compound, symmetry, theory, result
ordered GaTe0.25Se0.75, "P6_3mc, #186", r²SCAN with spin-orbit coupling, r2SCAN spin splitting at the valence band maximum 0.000 meV; r²SCAN spin-splitting energy ΔE at the CBM 0.000 meV; linear spin-splitting coefficient at the conduction band minimum (r2SCAN) 0.07 eV Å; proportion of Rashba-type spin texture at the CB edge calculated with r²SCAN 100 %; uniaxial spin fraction at the CB edge (r2SCAN) 50 %
Cd2O3Zn, "Imm2, #44", r²SCAN with spin-orbit coupling, r2SCAN spin splitting at the valence band maximum 0.000 meV; r2SCAN k-linear spin-splitting coefficient at the VBM 0.28 eV Å; Rashba character of the spin texture around the valence band maximum in r²SCAN 26 %; r2SCAN share of the spin texture along one axis near the VBM 94 %; overall single-axis fraction of the VBM spin texture (r2SCAN) 78 %
BiSbSe2Te, "R3m, #160", r²SCAN with spin-orbit coupling, r2SCAN spin splitting at the valence band maximum 39 meV; r²SCAN spin-splitting energy ΔE at the CBM 332 meV; valence-band-edge valley splitting calculated with r²SCAN 39 meV